SrS2 [I4/mcm]
functional: DFT (r2SCAN)
larger of the average electron and hole effective masses: 0.57 m_e

SnOF₂ [C2/c]
functional: hybrid DFT (HSE06)
calculated band gap: 3.65 eV